{"compound": "monoclinic Sn2Ge2Si9C", "space_group": "Cm, #8", "method": "PBEsol", "formation energy [eV per atom]": 0.2}
{"compound": "orthorhombic GaZn3Mo2Ta4", "space_group": "Amm2, #38", "method": "AM05", "density of states within about 0.4 eV of the Fermi level [states/eV per atom]": 0.461}
{"compound": "tetragonal AlHf4P(1 0 0)", "space_group": "I422, #97", "system": "slab thickness = 6.5 Å", "method": "HSE06", "density of states within about 0.2 eV of the Fermi level [states/eV per atom]": 0.421}
{"compound": "K2IrO4", "space_group": "C2/m", "system": "(001) surface, 17.4 Å film", "method": "r2SCAN", "surface energy [J/m²]": 0.4}
{"compound": "Ta2SnO6", "space_group": "C2/m", "method": "BEEF-vdW", "remark": "doubtful: it includes the strain energy of another functional's geometry", "formation energy [eV per atom]": -2.5}
{"compound": "orthorhombic AlZr3N(1 1 0)", "space_group": "Cmcm, #63", "system": "slab thickness = 9.6 Å", "method": "BEEF-vdW", "work function [eV]": 3.5}
{"compound": "monoclinic AlScY2O6(0 1 0)", "space_group": "P2_1/c, #14", "system": "slab thickness = 8.3 Å", "method": "HSE06", "electron affinity [eV]": 2.1}
{"compound": "triclinic Pt8LaCa3", "space_group": "P1, #1", "system": "neutral Ca vacancy defect (next to 3 Ca, 1 La and 12 Pt), 36-atom supercell, referenced to the pure elements", "method": "PBEsol", "formation energy [eV]": 2.4}
{"compound": "monoclinic GaInCdSe2Te2", "space_group": "C2, #5", "system": "neutral Te vacancy defect, 35-atom supercell", "method": "HSE06", "mean outward shift of the defect site's first shell of neighbours [Å]": -0.165, "largest shift of a host atom [Å]": 0.817}
{"compound": "tetragonal ZrRbKCl4Br2", "space_group": "I-4, #82", "method": "r2SCAN", "remark": "doubtful", "mean electron effective mass [electron masses]": 2.26}
{"compound": "Rh5CoAl4", "space_group": "P4/mmm", "system": "(110) surface, 8.3 Å film", "method": "PBEsol", "work function [eV]": 4.8}
{"compound": "Ca2Pd2Ga", "space_group": "C2/c", "system": "(010) surface, 11.3 Å film", "method": "PBEsol", "work function [eV]": 3.3}